- AsGa, Ir interstitial defect, charge +2, spin 1/2, about Cs symmetry, nucleus: As with 4 Ga at 2.45 to 2.46 Å, 6.19 Å from the atom with the most spin, mean of 2 alike: r2SCAN on HSE06 geometries (remark: the isotropic part lacks core polarization; in a test radical the isotropic part was over 25% off the all-electron value) isotropic ⁷⁵As hyperfine coupling a 40.3 MHz, axial ⁷⁵As hyperfine coupling b (A∥ = a + 2b) 7.10 MHz